InCuFe2Se4 (I-42m, no. 121), mercury incorporated on the indium sublattice (Hg_{In}), 1 in 4
functional: PBE0
remark: doubtful: the run may have ended in a false, metastable or unconverged electronic or spin state
calculated maximum gap around the Fermi energy: 1.519 eV
calculated highest occupied to lowest unoccupied eigenvalue gap: 0.000 eV